HSE06+D3(BJ) run on SnTaHfSe6 (Cm), at 1.5 GPa finished: density of states N(E) averaged over approximately EF ± 0.2 eV = 0.155 states/eV per atom
r²SCAN run on Sn6AuCo (R-3) finished: E_f = 0.1 eV/atom
r²SCAN+rVV10 run on Cr2OSBr2 (Pmmn), at 0.5 GPa finished: a = 3.373 Å, unit cell dimension b = 4.441 Å, lattice constant c = 15.89 Å, density = 4.351 g cm⁻³, average nearest-neighbour interatomic distance = 2.279 Å, shortest Cr–X distance (X in the first shell) = 2.094 Å
HSEsol run on BiRhS (P2_13), at 3 GPa finished: calculated VBM–CBM gap = 0.9 eV
r²SCAN run on MgK2IBr3 (Immm), at 1.5 GPa finished: a = 5.187 Å, unit cell dimension b = 5.586 Å, lattice constant c = 16.16 Å, density = 3.328 g cm⁻³, average nearest-neighbour interatomic distance = 2.785 Å, average distance from the K site to its 9 nearest neighbors = 3.626 Å
HSE06+D3(BJ) run on C6H4IN3 (Fdd2) finished: E_f = 0.1 eV/atom
r²SCAN run on Cd4STe3 (P-43m), on the lattice of Hg4STe3 finished: mh* (harmonic average over directions) = 0.221 m_e
r²SCAN run on EuSe2 (Immm) finished: volume per atom = 28 Å³ per atom